crystal, space group, method, remark, result, experimental value
PbPa2F11, Ibam, r2SCAN, -, "electrons per atom (filled shells, Pb 6s) 1.9; band centre from the Fermi level (filled shells, Pb 6s) -7.40 eV; electrons per atom (filled shells, Pb 6p) 0.6; band centre from the Fermi level (filled shells, Pb 6p) -7.05 eV; electrons per atom (filled shells, Pa 6d) 1.2; band centre from the Fermi level (filled shells, Pa 6d) -7.11 eV", -
K3NpO4(OH)2·2H2O, "P21/c, no. 14", HSE06, -, calculated least direct gap 3.71 eV; calculated band gap with spin-orbit coupling 3.32 eV; calculated least direct gap with spin-orbit coupling 3.32 eV, -
HfZr2Se4, C2/m, r2SCAN, -, "electrons per atom (filled shells, Hf 5d) 2.9; electrons per atom (filled shells, Zr 4d) 3.1; band centre from the Fermi level (filled shells, Zr 4d) -2.76 eV; electrons per atom (filled shells, Se 4p) 4.5; band centre from the Fermi level (filled shells, Se 4p) -4.32 eV", -
Al5BaCuPt, "Imm2, no. 44", r2SCAN, -, interband ε2 (3 eV) 14; interband ε2 (5 eV) 5.7, -
Bi2MgO6Ti, "P1, no. 1", r2SCAN, -, "electrons per atom (filled shells, Bi 6s) 1.7; band centre from the valence band top (filled shells, Bi 6s) -8.18 eV; electrons per atom (filled shells, Bi 6p) 1.4; band centre from the valence band top (filled shells, Bi 6p) -3.39 eV; electrons per atom (filled shells, Ti 3d) 2.0; band centre from the valence band top (filled shells, Ti 3d) -3.03 eV", -
kurnakovite (MgB3O3(OH)5·5H2O), -, r2SCAN + SOC, -, valence spin splitting 0.00 meV; valence spin splitting coefficient α 0.00 eV Å; conduction spin splitting 0.00 meV; conduction spin splitting coefficient α 0.00 eV Å, -
Fe4MgV, "F-43m, no. 216", r2SCAN, -, interband ε2 (0.5 eV) 41; interband ε2 (0.75 eV) 77; interband ε2 (1 eV) 52; interband ε2 (1.25 eV) 45; interband ε2 (1.5 eV) 25; interband ε2 (2 eV) 24, -
Bi4Ca2Sc3, "P21/c, no. 14", r2SCAN+rVV10, "metallic, and in good metals electrons carry most of the heat", bulk over shear modulus 1.74; longitudinal sound speed 3.70 km/s; transverse sound speed 2.11 km/s; mean sound speed 2.35 km/s; Debye temperature 232 K; minimum lattice thermal conductivity 0.48 W/(m K), -
AlBiMnO5, "Pbam, no. 55", r2SCAN+U, -, electron mass (along b) 3.1 m_e; electron mass (along a) 3.4 m_e; electron mass (along c) 3.7 m_e, -
As2BiSc4, "Cmcm, no. 63", r2SCAN, -, "electrons per atom (filled shells, As 4s) 1.6; band centre from the Fermi level (filled shells, As 4s) -11.42 eV; electrons per atom (filled shells, As 4p) 4.1; band centre from the Fermi level (filled shells, As 4p) -3.38 eV", -
TaMnB3, Cmcm, r2SCAN, -, "sizes of spin moments (with spin-orbit coupling, Mn) 2.24 μB", -
tetragonal O3W, "P4/ncc, no. 130", r2SCAN, -, electron mass (in the ab plane) 0.21 m_e, "O3W (P21/c): electron mass = 0.9 m_e (298 K, approximate value)"
GeLaORu, "P4/nmm, no. 129", r2SCAN+rVV10, -, volume 18.4 Å³ per atom, -
BaAgSb2, P4/nmm, r2SCAN+rVV10, -, mean Bader basin volume (Ba) 28.3 Å³; mean Bader basin volume (Ag) 21.3 Å³; mean Bader basin volume (Sb) 36.2 Å³, -
Ca3CuGe3, "C2/m, no. 12", r2SCAN, -, mean Bader charge (Ca) 1.36 e; mean Bader charge (Cu) -0.39 e; mean Bader charge (Ge) -1.23 e, -
AcIn2Mg2, "I4/mmm, no. 139", r2SCAN, -, mean Bader basin volume (Ac) 30.6 Å³; mean Bader basin volume (Mg) 9.1 Å³; mean Bader basin volume (In) 45.6 Å³, -